a learned potential, on a structure that the potential relaxed and DFT didn't run on intermetallic Sr3LaAl8 (space group Pmmn, No. 59) finished: volume of the MLFF-optimized structure without DFT optimization = 26.12 Å³ per atom, E_f (MLIP energy and geometry, not DFT-relaxed) = -0.312 eV atom⁻¹, ML-potential decomposition energy (negative if stable, structure relaxed by the potential and not by DFT) = 53 meV per atom
a learned potential, on a structure that the potential relaxed and DFT didn't run on Cd15Zn16SnOTe31 (space group Cm, No. 8) finished: volume of the MLFF-optimized structure without DFT optimization = 30.35 Å³ per atom, E_f (MLIP energy and geometry, not DFT-relaxed) = -0.550 eV atom⁻¹, ML-potential decomposition energy (negative if stable, structure relaxed by the potential and not by DFT) = 38 meV per atom
a learned potential, on a structure that the potential relaxed and DFT didn't run on yttrium bismuth nitride Y2BiN (space group C2/c, No. 15) finished: volume of the MLFF-optimized structure without DFT optimization = 25.31 Å³ per atom, E_f (MLIP energy and geometry, not DFT-relaxed) = -1.300 eV atom⁻¹, ML-potential decomposition energy (negative if stable, structure relaxed by the potential and not by DFT) = 202 meV per atom
a learned potential, on a structure that the potential relaxed and DFT didn't run on Zr5Zn4 (space group Im-3m) finished: volume of the MLFF-optimized structure without DFT optimization = 18.87 Å³ per atom, E_f (MLIP energy and geometry, not DFT-relaxed) = -0.213 eV atom⁻¹, ML-potential decomposition energy (negative if stable, structure relaxed by the potential and not by DFT) = 52 meV per atom